Computed values

Compound	Symmetry	Method	Mixing energy relative to SnSi₄C₅ and SnGe₄C₅ in the I-4m2 structure [meV atom⁻¹]
SnSi₃GeC₅	No. 20	GGA-PBE	4.520